DFT results

compound; space group; system; theory; remark; magnetic moment per atom [μB/atom]
Fe2Ni3; -; (100) film, about 7 Å thick ({211} on the underlying cubic axes); GGA-PBE; -; 1.49
Au4NiFe3; No. 10; -; GGA-PBEsol; -; 1.12
Pd5CoI2; No. 139; 2D slab, 1 layer; DFT-LDA; -; 0.50
PdNi4; C2/m; -; GGA-PBEsol; -; 0.58
GaAlCo2Ag2O6; No. 25; -; HSE; not the ground state; 0.50
HgMnSSe; No. 156; (11-20) facet, 4.1 Å film; GGA-PBEsol; -; 1.25
alpha-TiCl3; R-3; sheet, 2 layers; r²SCAN; -; 0.25
NiMnNa4Cl8; No. 10; -; GGA-PBE; -; 0.50
TiTaO4; No. 65; (010) facet, 10.2 Å film; GGA-PBE; -; 0.13
TiNiCa3O6; No. 167; -; GGA-PBEsol; -; 0.18
L12 Fe3Pt; Pm-3m; (111) surface, 4.2 Å film; GGA-PBEsol; -; 2.22
Zn2CuMn; No. 123; (110) facet, 5.8 Å film; GGA-PBE; -; 0.80
FeSi; -; (10-10) film, about 7 Å thick; vdW-DF-cx; -; 0.30
CrCoSi2; No. 4; (001) facet, 4.5 Å film; GGA-PBEsol; -; 0.72
rutile-type vanadium difluoride; -; (001) facet, 6.6 Å film; GGA-PBE; -; 1.00
MnNaH4; No. 65; -; GGA-PBE; -; 0.47
Mn2PAsS6; Cm; -; PBE+D2; -; 0.80
MnSe (manganese monoselenide); -; (001)-oriented slab, about 10 Å thick, with Fe for the outermost Mn; DFT-LDA; doubtful; 1.64
L11 NiCu; R-3m; (11-20) surface, 3.8 Å film; GGA-PBEsol; -; 0.28
CrNaSe2; No. 166; (11-20) facet, 7.3 Å film; GGA-PBE; -; 0.75
LaYCo4Au4As4; Pm; -; AM05; -; 0.08
Cu3Ni2Co; No. 47; (110) facet, 6.2 Å film; GGA-PBEsol; -; 0.47
Ir2RhCo9; P-62m; -; r²SCAN; -; 1.53
AlCuCo2; No. 15; (001) facet, 6.2 Å film; r²SCAN; -; 0.79